Computed values

Li3CrH6 [C2/m]; r2SCAN meta-GGA; calculated band gap 2.89 eV
Sc4PdNi3 [R-3m], biaxial ε_∥ = -2%, (0001) plane; r2SCAN meta-GGA; calculated band gap 0.00 eV